At the rev-vdW-DF2 level, the dissociation step CH<sub>3</sub>NC(CH<sub>3</sub>)(O)NCH<sub>3</sub>(ad) → MeC(NMe)2(ad) + O(ad) on Cu(111) (Me-amd: N,N'-dimethylacetamidinate) shows a length of the breaking C-O bond in the transition state of 1.56 angstrom, an imaginary frequency of the transition state (magnitude, rigid slab) of 64 cm⁻¹, a q<sub>Bader</sub>(ads) at the TS of -1.26 e and a ZPE(TS) − ZPE(reactant state) of -0.04 eV.